First-principles data

bcc Cr (311), 6.4 Å film / PBEsol / average nearest-neighbour interatomic distance: 2.240 Å / geometric slab thickness excluding atomic radii: 5.461 Å / shortest interatomic distance: 2.131 Å
hexagonal intermetallic NbCu2 (11-20) [P6/mmm, No. 191], 8.5 Å film / r2SCAN / density of states within about 0.2 eV of the Fermi energy: 0.833 states/eV per atom